antipolar orthorhombic (Pbca) Hf0.5Zr0.5O2 with Sr on 6.25% of the cation sites and compensating vacancies on 3.12% of the O sites, clamped to the polar phase's (111) plane at -2% biaxial strain, in its own lowest orientation, one quasi-random Hf15Zr15Sr2O62 cell
functional: r2SCAN+rVV10
effective coordination number of Sr: 6.2
mean bond length of Sr: 2.464 Å
effective coordination number of Hf: 6.6
mean bond length of Hf: 2.112 Å
effective coordination number of Zr: 6.5
mean bond length of Zr: 2.130 Å

tetragonal PbTiO3 (001) (space group P4mm) grown on SrO-terminated SrRuO3(001) and capped by SrO-terminated SrMoO3(001), in short circuit, 17 cation planes thick, ending in TiO2, cubic perovskite SrRuO3 and cubic perovskite SrMoO3 strained to fit the film, abrupt single-domain model, polarized away from the top interface
functional: LDA on r2SCAN+rVV10 geometries
remark: the same calculation in HSE06 missed its lab check; carriers spilled into the film in r2SCAN+rVV10, so barriers and fields reflect a pinned band edge, not the interface
electron barrier (interface that the polarization points away from): 0.59 eV
electron barrier (interface that the polarization points toward): -0.37 eV
hole barrier (interface that the polarization points away from): 0.99 eV
hole barrier (interface that the polarization points toward): 1.95 eV

β-Si3N4(0001) slab capped with 6.0 OH/nm² and 6.0 NH/nm², etch step (*N)2Si(OH)2 + H2O(g) + H2O(g) → (*N)Si(OH)3 + *NH + H2O(g) (H2O breaking the Si-N back bond, with a second H2O as the proton's relay; once the site has reacted with 1 H2O; the site also has a dative bond to *NH2), 1.50 nm² surface cell
functional: r2SCAN+rVV10
remark: not checked against measurements; other bonds change too; the surface is metastable, as it has a lower form
reaction energy (from the separated reactants to the separated products, at the best site found): -1.94 eV

wurtzite AlN (P63mc), Ga on Al's site next to Si on Al's site, charge -1, Cs symmetry
functional: DFT-r2SCAN
bond length Si-N (the shortest at the defect, 72-site cell, one k-point): 1.692 Å
net spin moment: 0 μB

amorphous In-Ga-Zn oxide (In:Ga:Zn = 2:1:1), In atom (neighbours O at 2.11, 2.18, 2.22, 2.32 and 2.50 Å; H at 1.75 Å; nearest metal In at 3.17 Å; 1.75 Å from the defect) at interstitial H (charge -1; as H on metal; nearest metals In at 1.8 Å, In at 2.1 Å, In at 2.8 Å, Ga at 3.1 Å and In at 3.2 Å)
functional: LAK ΔSCF on r2SCAN geometries
remark: not checked against measurements; a learned potential made the glass; usually not the lowest form at this charge; without the cell's charged background, about 0.2 eV higher per unit of positive charge
core-level In 3d binding-energy shift (relative to its element's mean in the defect-free film): -0.11 eV

bare InAs(110) surface, Mo atom (in ClMoO2; bonded to 2 O and Cl, and to As of the surface) of the adsorbed product of the step MoO2Cl2 → MoO2Cl* + Cl*, coverage 0.64 × 10¹⁴ cm⁻²
functional: r2SCAN+rVV10
remark: the product may have lower forms
bond length Mo-O: 1.72 Å
bond length Mo-Cl: 2.24 Å
bond length Mo-As (to the surface): 2.45 Å
height above the adsorbate-free surface's top heavy atom: 1.1 Å

fluorinated wz-ZnO(10-10), 11.9 F/nm², etch step HF(g) → F (on 3 Zn) + H (on 1 O), with the surface's O-Zn parted (HF splitting its H-F bond, starting over Zn and O), 1.34 nm² surface cell
functional: HSE06-D3(BJ)//r2SCAN+rVV10
remark: not checked against measurements; a higher saddle may lie on the way; a lower path may exist; the saddle covers only a later part of the step; the surface is metastable, as it has a lower form
activation barrier (from the start of the path): 0.06 eV
transition-state energy (relative to the separated reactants): -0.75 eV
overall barrier (largest rise from any state to a later one): 0.06 eV

hydroxylated α-Al2O3(0001) (15.3 bridging OH nm⁻²), reaction O-H* + BEt3 → O-BEt2* + C2H6 (first ligand exchange), 1.37 nm² supercell
functional: HSE06-D3(BJ)//r2SCAN+rVV10
remark: not checked against measurements
adsorption energy before reaction (negative if bound): -0.84 eV
reaction energy (from the separated reactants to the separated products, at the best site found): -1.36 eV